{"formula": "Ge", "case": "C_Ge-Sb_Ge pair", "xc": "hybrid DFT (HSE06)", "remark": "shallow levels aren't counted", "charge state with the lowest formation energy at every EF in the gap [e]": 1}